Computed values

Within r2SCAN+U, a random solid solution of Ti3.5V0.5O7 in P1 is found to have a mean sizes of spin moments in atomic spheres (Ti) of 0.20 μB and a mean sizes of spin moments in atomic spheres (V) of 1.87 μB.

Ge incorporated on the P sublattice in tetragonal CdP2 (8b site (0.19, 0.71, 0.43)) was studied in HSE06 hybrid DFT, where its transition level above valence band (+1/0) equals 0.22 eV, its transition level below conduction band (+1/0) equals 1.92 eV, its transition level above valence band (0/-1) equals 0.76 eV and its transition level below conduction band (0/-1) equals 1.38 eV.